[DFT-r2SCAN] tetragonal intermetallic Mg₂Pt₅Cu in I4/mmm: quadrupole coupling size (Cu) = 11.0 MHz, highest NQR line (Cu) = 5.51 MHz
[DFT-r2SCAN] cubic MgRhIrGe (magnesium rhodium iridium germanide) in F4̄3m: nearest neighbours (Mg–Ir) = 2.63 Å, nearest neighbours (Mg–Rh) = 2.63 Å, nearest neighbours (Rh–Ge) = 2.63 Å
[DFT-HSE06] orthorhombic intermetallic Cs₄Mg₂PbSn in Amm2: calculated least direct gap = 0.52 eV, calculated band gap with spin-orbit coupling = 0.45 eV, calculated least direct gap with spin-orbit coupling = 0.52 eV
[DFT-r2SCAN] tetragonal intermetallic In₁₂GaSn₃ in P4/mmm: resistivity times mean free path along worst axis = 10.9 ×10⁻¹⁶ Ω m²
[DFT-r2SCAN] hexagonal intermetallic LaNi₂Ga₃ in P6/mmm: electrons per atom (filled shells, La 5d) = 2.3, band centre from the Fermi level (filled shells, La 5d) = -2.44 eV, electrons per atom (filled shells, La 4f) = 0.2, band centre from the Fermi level (filled shells, La 4f) = -1.66 eV, electrons per atom (filled shells, Ni 3d) = 8.9, band centre from the Fermi level (filled shells, Ni 3d) = -1.72 eV
[DFT-r2SCAN] tetragonal intermetallic Hf₅Mn₄In in P4/mmm: field gradient Vzz (In) = -1.38 ×10²¹ V/m², field gradient's asymmetry (In) = 0.00, quadrupole coupling size (In) = 25.8 MHz, highest NQR line (In) = 4.29 MHz
[r²SCAN + spin-orbit coupling] orthorhombic intermetallic CrRuRh₂ in Pmm2: magnetic anisotropy constant = 0.34 MJ/m³, magnetic anisotropy energy = 0.11 meV per magnetic atom
[DFT-r2SCAN] CoNi2Sb6 in P-31m: shear modulus = 69.9 GPa, Young's modulus = 170 GPa, Poisson ratio = 0.22, density = 8.05 g/cm³, hydrostatic bulk modulus = 99.1 GPa, universal anisotropy index = 0.53
[r²SCAN+U] rhombohedral AgNi₂IrO₆ (silver nickel iridium oxide) in R3: sizes of spin moments (with spin-orbit coupling, Ni) = 1.61 μB, sizes of spin moments (with spin-orbit coupling, Ir) = 0.56 μB, net spin moment (with spin-orbit coupling) = 2.42 μB per formula unit
[DFT-r2SCAN] MgHfIrAl in F-43m: cohesive energy with spin-orbit coupling = 5.14 eV/atom
[DFT-r2SCAN] trigonal GdPdSbO₆ in P312: mean Bader basin volume (Gd) = 15.1 Å³, mean Bader basin volume (Pd) = 10.8 Å³, mean Bader basin volume (Sb) = 8.9 Å³, mean Bader basin volume (O) = 13.6 Å³
[DFT-r2SCAN] La2Zn15In2 in R-3m: resistivity times mean free path along worst axis = 24.5 ×10⁻¹⁶ Ω m²